Crystal & Case & Theory & Remark & Transition-state energy (relative to the separated reactants) [eV] & Activation barrier (from the adsorbed state) [eV] & Reaction energy (from the separated reactants to the adsorbed products) [eV] & Reaction energy (from the separated reactants to the separated products) [eV] \\
\hline
amorphous SiO2 with 4.1 OH per nm² & reaction [C8H11O2Si]* + Mo(CO)6 → [C8H11O2Si]Mo(CO)5* + CO at a full inhibitor layer of trimethoxy(phenyl)silane (bound by SiPh(OMe)3 + H* → SiC8H11O2* + CH4O; 2.1 per nm²), 1.45 nm² cell & HSE06-D3(BJ)//r2SCAN+rVV10 & not checked against measurements; one patch of a glass that a learned potential made; the slab has a lower form & 0.64 & 1.32 & 0.21 & 0.44 \\